Simulation summary

β-Si3N4 in P63/m, C on Si's site next to Ti on Si's site, net spin 1 μB at charge -1 and 0 μB at charge -2, in a metastable form at charge -1 by HISS (remark: the spin is unsure; a lower electronic state was found; one vibration describes it poorly; such values missed their lab check) -> Huang Rhys factor (charge -1, from the geometry of charge -2) 26, effective phonon energy (charge -1, along the -1/-2 configuration coordinate) 87 meV, Huang Rhys factor (charge -2, from the geometry of charge -1) 37, effective phonon energy (charge -2, along the -1/-2 configuration coordinate) 62 meV, emission width at 0 K (hole capture at charge -2) 0.61 eV
amorphous oxide of Ga and Zn in the atomic ratio 1:1, Zn atom (bonded to 4 O at 1.89 to 1.99 Å), defect-free, quenched sample 3 by LAK on r²SCAN geometries (remark: such values missed their lab check; a learned potential made the glass) -> quadrupole coupling C_Q of ⁶⁷Zn -10.4 MHz
α-cristobalite SiO2(101) surface with 4.9 single silanol groups/nm², reaction O-H* + AsCl3 → O-AsCl2* + HCl (first ligand exchange), 1.63 nm² cell by transition-state theory on HSE06-D3(BJ)//r²SCAN+rVV10 with a ωB97M-V cluster correction (remark: r2SCAN+rVV10 missed its lab check on barriers) -> log10 of the rate of crossing the barrier in s⁻¹ (from the gas at 1 Torr, per free site, 100 °C) -5.6, log10 of the rate of crossing the barrier in s⁻¹ (from the gas at 1 Torr, per free site, 200 °C) -4.4, log10 of the rate of crossing the barrier in s⁻¹ (from the gas at 1 Torr, per free site, 300 °C) -3.6, log10 of the rate of crossing the barrier in s⁻¹ (from the gas at 1 Torr, per free site, 400 °C) -3.0, log10 of the rate constant of crossing the barrier in s⁻¹ (from the adsorbed state, 100 °C) -1.8, log10 of the rate constant of crossing the barrier in s⁻¹ (from the adsorbed state, 200 °C) 1.0
a-Hf0.5Zr0.5O2 on a-SiO2, Hf atom (bonded to 6 O at 1.97 to 2.51 Å; 2.6 Å from the defect's centre; 0.7 Å into the amorphous Hf0.5Zr0.5O2 from the interface) at an O vacancy (charge +2; 2.7 Å into the amorphous Hf0.5Zr0.5O2 from the interface) in a stack by PBEsol ΔSCF on HSE06 geometries (remark: atoms' shifts narrowly missed their lab check; one small model of the interface; includes a wider rearrangement of the stack; atoms move off their sites; the frozen core made Hf's shifts 21% too large in test molecules) -> core-level Hf 4f binding-energy shift (relative to the mean line inside the amorphous Hf0.5Zr0.5O2 without the defect) 0.82 eV, initial-state part of the Hf 4f shift (relative to the mean line inside the amorphous Hf0.5Zr0.5O2 without the defect) 0.63 eV, final-state (screening) part of the Hf 4f shift (relative to the mean line inside the amorphous Hf0.5Zr0.5O2 without the defect) 0.19 eV